First-principles data

Crystal; Space group; Theory; Bulk modulus B0 [GPa]
triclinic Co1 H10 N4 O8 S2; P1̄; r²SCAN+U+rVV10; 48
orthorhombic Au1 In1 S3 Sn1; Cmcm; r2SCAN; 49
orthorhombic As2 Pd4 Sr1; Cmmm; r2SCAN; 83
hexagonal Bi3 Cu1 Nd5; P6₃/mcm; r²SCAN+rVV10; 63
monoclinic B2 Eu1 F8; C2/m; r2SCAN; 51
rhombohedral As1 Ba6 P3; R3; r²SCAN+rVV10; 29
AlVO4; P-1; r2SCAN; 122
monoclinic Bi4 S1 Te5; Cm; r²SCAN+rVV10; 29
triclinic Ca2 Co1 O6 Pt1; P1̄; r²SCAN+U; 167
rhombohedral Ir3 Sc4 Zn1; R3̄m; r2SCAN; 150
orthorhombic La1 O3 Pd1; Pnma; r2SCAN; 174
monoclinic Ca3 Mg2 Sn4; C2/m; r2SCAN; 42